First-principles data

K₅AuO₂I₂ (space group Pbam, #55)
functional: r²SCAN+rVV10
hole mass (along a): 3.5 m_e
hole mass (along c): 12 m_e
hole mass (along b): 22 m_e

MoTe₂ (space group P6̄m2, #187)
functional: r²SCAN+rVV10
hole mass (in the ab plane): 1.4 m_e
hole mass (along c): 19 m_e

RbCdAsCl₆ (space group P312, #149)
functional: r²SCAN+rVV10
hole mass (in the ab plane): 35 m_e
hole mass (along c): 12 m_e

Cs₄AsF (space group C2/c, #15)
functional: r²SCAN+rVV10
hole mass (at 17° from a): 2.4 m_e
hole mass (at 17° from the normal to the ab plane): 2.7 m_e
hole mass (along b): 9.2 m_e

CuFeI₄ (space group I4̄, #82)
functional: r²SCAN+U+rVV10
hole mass (in the ab plane): 2.7 m_e
hole mass (along c): 2.1 m_e

C₆H₁₀Cl₂Cu₂N₂O₂ (space group C2/c, #15)
functional: r²SCAN+rVV10
hole mass (along [10−1]): 2.1 m_e
hole mass (along b): 20 m_e
hole mass (at 23° from the normal to the ab plane): 22 m_e

Lu₂TiO₅ (space group Pnma, #62)
functional: r²SCAN
hole mass (along a): 0.94 m_e
hole mass (along b): 3.8 m_e
hole mass (along c): 7.4 m_e

C₂₄H₂₂Na₂O₁₂P₄ (space group P1̄, #2)
functional: r²SCAN+rVV10
hole mass (along [1−10]): 4.1 m_e
hole mass (at 30° from [110]): 32 m_e

CsKEu₂I₆ (space group Amm2, #38)
functional: r²SCAN+rVV10
hole mass (along c): 20 m_e
hole mass (along b): 21 m_e
hole mass (along a): 34 m_e

C12H20Cl2CuN4O12 (space group P-1)
functional: r²SCAN+rVV10
hole mass (at 8° from [110]): 47 m_e

BiMg30NiO32 (space group Pmmm)
functional: r²SCAN+U
hole mass (along c): 42 m_e

NaAgOsBr₆ (space group P3̄1c, #163)
functional: r²SCAN+rVV10
hole mass (in the ab plane): 3.6 m_e
hole mass (along c): 14 m_e

CrTa₂S₆ (space group C2/m, #12)
functional: r²SCAN+rVV10
hole mass (along b): 0.13 m_e
hole mass (at 4° from a): 12 m_e
hole mass (at 4° from the normal to the ab plane): 47 m_e

C₄H₄Al₂Br₆N₂ (space group P2₁/c, #14)
functional: r²SCAN+rVV10
hole mass (at 5° from c): 2.8 m_e
hole mass (along b): 6.5 m_e
hole mass (at 5° from the normal to the bc plane): 7.7 m_e

Rb₃Mg₂MnCl₉ (space group P3̄m1, #164)
functional: r²SCAN+U+rVV10
hole mass (in the ab plane): 1.7 m_e
hole mass (along c): 8.8 m_e

KSeH (space group R3m)
functional: r²SCAN+rVV10
hole mass (in the ab plane): 1.5 m_e
hole mass (along c): 1.6 m_e